Formula & Space group & Functional & Remark & Energy of mixing from Y4Zr3O12 and Y4Hf3O12 in the P-1 structure [meV/atom] \\
\hline
Y$_{4}$Hf$_{2}$ZrO$_{12}$ & P1 & r2SCANh & doubtful: it includes the strain energy of another functional's geometry & -1.572 \\